PET-OMat-S (machine-learned potential) run on NiCo2FeB2 (Cm, No. 8), biaxially strained by +2% in the (001) plane, cell otherwise fixed finished: strain energy Es = 11.77 meV atom⁻¹, mean in-plane normal stress in the tension-positive convention = 10.15 GPa
DFT (PBEsol) run on ordered In0.75Ga0.25N (C2/m, No. 12), (001) biaxial strain, ε = +0.8% finished: strain energy Es = 1.494 meV atom⁻¹, mean in-plane normal stress in the tension-positive convention = 2.685 GPa
DFT (PBEsol) run on CdAu4La2Ge (R-3m, No. 166), (10-10) biaxial strain, ε = +1.6% finished: strain energy Es = 2.241 meV atom⁻¹, mean in-plane normal stress in the tension-positive convention = 1.158 GPa
MACE-MPA-0 (machine-learned potential) run on CdHg2Te3 (Imm2), -2.4% biaxial strain in the (001) plane finished: strain energy Es = 4.987 meV atom⁻¹, mean in-plane normal stress in the tension-positive convention = -0.912 GPa
DFT (PBE) run on ordered Mg0.5Cd0.5Te (P-4m2, No. 115), uniaxial [001] strain of -1.2% (remark: doubtful: it includes the strain energy of another functional's geometry) finished: strain energy Es = 1.173 meV atom⁻¹
PET-MAD-S 1.6+D3(BJ) (machine-learned potential) run on Tl4Ga4S3Se5 (P3m1), +1% biaxial strain in the (0001) plane finished: strain energy Es = 1.456 meV atom⁻¹, mean in-plane normal stress in the tension-positive convention = 0.870 GPa
CHGNet 0.3.0 (machine-learned potential) run on C, 2D form, in-plane εxx = εyy = +1.2% finished: strain energy Es = 7.424 meV atom⁻¹, mean normal membrane stress (tension positive) = 4.264 N/m
PET-OMat-S (machine-learned potential) run on cubic SnCsBr3 (Pm-3m, No. 221), uniaxial [110] strain of +2% finished: strain energy Es = 0.828 meV atom⁻¹, axial stress under uniaxial loading (tensile positive) = 0.327 GPa
CHGNet 0.3.0+D3(BJ) (machine-learned potential) run on Mn2RbKF6 (Fm-3m, No. 225), (001) biaxial strain, ε = +2.25% finished: strain energy Es = 5.413 meV atom⁻¹, mean in-plane normal stress in the tension-positive convention = 2.387 GPa
PET-OMAD-S (machine-learned potential) run on Sn2AlAgNa4 (C2/m, No. 12), uniaxial [001] strain of +2% finished: strain energy Es = 1.208 meV atom⁻¹, axial stress under uniaxial loading (tensile positive) = 0.716 GPa
PBE+D3(BJ) run on InGaSeTe (P-6m2), +3.6% uniaxial strain along [11-20] finished: strain energy Es = 5.981 meV atom⁻¹, axial stress under uniaxial loading (tensile positive) = 1.839 GPa
MACE-MPA-0 (machine-learned potential) run on TiNbN2 (P4/mmm), +2% uniaxial strain along [100] finished: strain energy Es = 2.807 meV atom⁻¹, axial stress under uniaxial loading (tensile positive) = 4.353 GPa
DFT-LDA run on MoSTe (R3m, No. 160), (0001) biaxial strain, ε = -2.4% finished: strain energy Es = 17.36 meV atom⁻¹, mean in-plane normal stress in the tension-positive convention = -5.786 GPa
DFT-LDA run on TaAgO3 (Pm-3m, No. 221), (001) biaxial strain, ε = -2% finished: strain energy Es = 17.75 meV atom⁻¹, mean in-plane normal stress in the tension-positive convention = -12.56 GPa
DFT (PBE) run on Co4SiGe3 (R3), +1% biaxial strain in the (0001) plane finished: strain energy Es = 2.443 meV atom⁻¹, mean in-plane normal stress in the tension-positive convention = 3.195 GPa
PET-OMAD-S (machine-learned potential) run on PdFeSi4 (R-3m, No. 166), (0001) biaxial strain, ε = -1.5% finished: strain energy Es = 3.711 meV atom⁻¹, mean in-plane normal stress in the tension-positive convention = -3.058 GPa
DFT (PBE) run on SnTiZr2S8 (C2/m, No. 12), (100) biaxial strain, ε = +2.4% finished: strain energy Es = 4.936 meV atom⁻¹, mean in-plane normal stress in the tension-positive convention = 1.350 GPa
MACE-MPA-0 (machine-learned potential) run on Cd4Hg2STe5 (P3m1), -2% uniaxial strain along [0001] finished: strain energy Es = 2.081 meV atom⁻¹, axial stress under uniaxial loading (tensile positive) = -0.929 GPa
rigid-ion Morse (force field) run on Mg2GeSiO6 (R3), +3% shear strain between [11-20] and [0001] finished: strain energy Es = 1.746 meV atom⁻¹, shear stress = 1.951 GPa
SevenNet-l3i5 (machine-learned potential) run on MoW2Si6 (C2/m, No. 12), uniaxial [001] strain of +2.4% finished: strain energy Es = 2.969 meV atom⁻¹, axial stress under uniaxial loading (tensile positive) = 2.968 GPa
DFT (PBEsol) run on NiPtAg6Cu8 (Pm), +2.4% biaxial strain in the (010) plane (remark: doubtful) finished: strain energy Es = 11.47 meV atom⁻¹
DFT (PBE) run on InSc2YN4 (I-4m2, No. 119), (001) biaxial strain, ε = +2% finished: strain energy Es = 9.588 meV atom⁻¹, mean in-plane normal stress in the tension-positive convention = 5.868 GPa
DFT (PBEsol) run on hexagonal La2O3 (P-3m1, No. 164), (10-10) biaxial strain, ε = +0.75% finished: strain energy Es = 0.571 meV atom⁻¹, mean in-plane normal stress in the tension-positive convention = 0.895 GPa
r²SCAN+D3(BJ)-ATM run on Li4AsH (I4_1/a, No. 88), uniaxial [001] strain of -0.75% finished: strain energy Es = 0.175 meV atom⁻¹, axial stress under uniaxial loading (tensile positive) = -0.506 GPa
SevenNet-l3i5 (machine-learned potential) run on AgLi2HF2 (P-3m1, No. 164), biaxially strained by -2.25% in the (0001) plane, cell otherwise fixed finished: strain energy Es = 4.898 meV atom⁻¹, mean in-plane normal stress in the tension-positive convention = -3.443 GPa
MACE-MPA-0 (machine-learned potential) run on CrMo2W3N6 (C2/m, No. 12), (001) biaxial strain, ε = +2.4% finished: strain energy Es = 21.60 meV atom⁻¹, mean in-plane normal stress in the tension-positive convention = 14.05 GPa
r2SCAN meta-GGA run on zinc-blende GaAs (F-43m), +2% biaxial strain in the (001) plane finished: strain energy Es = 6.447 meV atom⁻¹, mean in-plane normal stress in the tension-positive convention = 2.285 GPa
r2SCAN meta-GGA run on WIn6O12 (R-3, No. 148), uniaxial strain ∥ [11-20]: +2%, transverse dimensions constant finished: strain energy Es = 3.361 meV atom⁻¹, axial stress under uniaxial loading (tensile positive) = 4.782 GPa
PET-OMAD-S (machine-learned potential) run on InGa2P3 (P3m1, No. 156), (0001) biaxial strain, ε = -0.75% finished: strain energy Es = 1.200 meV atom⁻¹, mean in-plane normal stress in the tension-positive convention = -1.170 GPa
PET-OMat-S (machine-learned potential) run on WMgSr2O6 (I4/m, No. 87), (001) biaxial strain, ε = -1% finished: strain energy Es = 1.773 meV atom⁻¹, mean in-plane normal stress in the tension-positive convention = -2.235 GPa
rigid-ion Morse (force field) run on wurtzite MgO (P6_3mc, No. 186), uniaxial strain ∥ [11-20]: +1.6%, transverse dimensions constant finished: strain energy Es = 1.622 meV atom⁻¹, axial stress under uniaxial loading (tensile positive) = 2.671 GPa
MACE-MPA-0 (machine-learned potential) run on ZrRuGe2Si2 (C2), -3% uniaxial strain along [010] finished: strain energy Es = 6.162 meV atom⁻¹, axial stress under uniaxial loading (tensile positive) = -4.423 GPa